DFT results

PBEsol ΔSCF on r2SCAN+rVV10 geometries predicts that a surface Rh atom (bonded to 9 Rh, and to N and Zr of the adsorbate; 0.2 Å above the adsorbate-free surface's top heavy atom; one of 3 alike) beside intact adsorbed Zr(NMe2)4 on clean (111) surface of rhodium (adsorption density 1.01 nm⁻²) (remark: its lab check passed, but had no case like this) has a core-level Rh 3d5/2 binding energy (from the Fermi level, calibrated to one measured line) of 307.14 eV and a core-level Rh 3d5/2 binding-energy shift (relative to the substrate's own line) of -0.08 eV.